radium strontium uranium oxide Ra4SrUO8 (P1) by r2SCAN => volume 21.3 Å³/atom
barium gallium tin selenide BaGa2SnSe6 (P1) by HSEsol => volume 27.4 Å³/atom
tungsten nickel boride WNiB (Pnma) by r2SCAN => volume 10.2 Å³/atom
tantalum osmium palladium selenide Ta12Os4PdSe2 (I4/mmm) by r²SCAN+rVV10 => volume 17.3 Å³/atom
sodium lutetium telluride NaLuTe2 (P63/mmc) by r²SCAN+rVV10 => volume 30.8 Å³/atom
scandium hafnium carbide ScHfC2 (P4/nmm) by r2SCAN => volume 12.6 Å³/atom
Be12C3N4 (R3) by r2SCAN => volume 6.8 Å³/atom
intermetallic LaCu4Al4 (Cmcm), treated as non-magnetic by r2SCAN => volume 16.8 Å³/atom
intermetallic Cs3Sn3Bi (R3m) by r²SCAN+rVV10 => volume 48.5 Å³/atom
N2 Na1 Sb1 (I41/amd) by r2SCAN => volume 12.1 Å³/atom
neodymium osmium boride NdOs2B2 (Fddd) by PBE => volume 15.2 Å³/atom
strontium niobium molybdenum oxide Sr2NbMoO6 (P21/c) by r2SCAN => volume 12.9 Å³/atom